Calculated properties

Crystal	Method	Smallest cross-interface atomic separation [Å]	Interface dipole [eV]
cubic TiC(100)/rock-salt MgO(100) junction, lattice match 2	r2SCAN+rVV10	2.60	0.669
I4/mmm TaNi2(001) on P63mc AlN(10-10)	r2SCAN+rVV10	1.90	0.999
orthorhombic Co<sub>2</sub>Si(001)/rhombohedral B(01-12) junction, lattice match 2	r2SCAN+rVV10	1.90	0.161
Fddd TiGe2(001) on R3m GeTe(11-20)	r2SCAN+rVV10	2.47	-0.425